Computed values

[DFT (PBEsol)] otherwise adsorbate-free Si(001)(2×1), band of the symmetric Si-H stretch of SiH2 bonded to two Si (one mode per cell) at the reacting site before the step SiH2* → Si* + H2(g) (bridging the two atoms of one dimer (Si and Si)), 2.4 nm² cell: harmonic normal-mode frequency = 2120 1/cm
[r2SCAN+rVV10] OH-terminated amorphous SiO₂ (4.1 OH nm⁻²), band of the rock of SiH3 bonded to O (2 modes per cell) at the reacting site before the step O-H* + O-SiH3* → (O)2SiH2* + H2 (earlier: SiH3(NiPr2) binds at O-H and loses NiPr2 as HNiPr2), 1.5 nm² cell (remark: such values missed their lab check in r2SCAN+rVV10; one small patch, and a learned potential made the glass; less sure, as it couples to atoms that were held): mean harmonic wavenumber weighted by IR intensity = 741 1/cm, harmonic frequency of the deuterated isotopologue (D replacing H) = 557 1/cm